Computed values

Formula	Space group	Case	Method	Result
LiNbO3-type magnesium metastannate	-	(11-20) slab, against: InP	DFT (r2SCAN)	ionisation energy I at the semilocal level 8.30 eV; EA (semi-local DFT) 5.12 eV
L12 Pt3In	-	(110) slab	DFT (r2SCAN)	surface energy per unit area 1.58 J m-2
Mg3Ga4Al2Te12	#1	-	DFT (r2SCAN)	compression modulus 24 GPa
LiMgZnAlS4	Pc	-	r²SCAN, averaged at 300 K, over all directions	direction-averaged hole mass 1.80 m_e